Calculated properties

| formula | space group | system | functional | remark | result |
|---|---|---|---|---|---|
| BAs3N | No. 1 | - | DFT-HSE06 | - | computed band gap 2.05 eV |
| (11-22)-oriented Dy3(SeO3)4F surface | No. 186 | - | DFT-r2SCAN | may be polar | surface energy 0.69 J/m² |
| PbSc2Se4 | Pnma | - | DFT-r2SCAN | - | electronic permittivity by r2SCAN 10.04 |
| LiVO2(OH)2 | No. 15 | - | r²SCAN+rVV10 | - | net moment 0.00 μB per atom |
| CuBe2GaTe4 | No. 121 | - | r²SCAN+rVV10 | - | volume 24.6 Å³ per atom |
| Na3Bi3Se4S2 | No. 164 | - | r²SCAN+rVV10 | - | net moment 0.00 μB per atom |
| X2-Sc2SiO5 | No. 15 | ion: Cu, by: interstitial, directions: 1 | HSE06 (on a learned potential's structures, which DFT didn't relax again where its forces were small, with any size correction from that potential's own relaxations, and in HSE06's lattice) | here with no correction for the supercell's size | migration barrier for interstitial Cu along the easiest path, by HSE06 0.43 eV |
| SrHfN2 | P4/nmm | - | r²SCANh | - | computed least direct gap 2.63 eV; computed band gap with spin-orbit coupling 2.56 eV; density 7.35 g/cm³; energy above competing phases -95 meV/atom |
| Cs6RbSiAs7S15 | No. 1 | - | r²SCAN+rVV10 | - | net moment 0.00 μB per atom |
| KBa3SiS3 | No. 50 | - | DFT-HSE06 | - | computed band gap 1.21 eV |
| TiTaB3 | Cmcm | - | DFT-PBEsol | - | density 9.14 g/cm³; energy above competing phases 15 meV/atom; states at Fermi level 0.15 per eV per atom |
| Ag2PdCl4 | No. 130 | - | DFT-r2SCAN | - | computed band gap 0.92 eV |
| MnHf3Se7 | No. 62 | - | r²SCAN+rVV10 | - | volume 24.2 Å³ per atom |
| K2SeS4 | P-1 | - | HSE06+D3 | - | net moment 0.00 μB per atom |
| (001)-oriented Tl11CuPa4F32 surface | No. 8 | - | DFT-r2SCAN | - | surface energy 0.17 J/m² |
| Th3N4 | No. 166 | - | DFT-r2SCAN | - | bulk modulus 155 GPa |